Formula	Symmetry	Functional	Result
Cs2K2Mg4SbAs3	I4mm	PET-OMAD-S (machine-learned potential)	lowest q = 0 optical phonon frequency ν_opt (minus sign if imaginary) 51.58 cm⁻¹
Ca3S4Sn	#123	GGA-PBEsol	atomic volume 23 Å³ per atom